First-principles data

SnTeS4 (P2/m)
functional: r2SCAN+rVV10
mean atomic volume: 23.9 Å^3/atom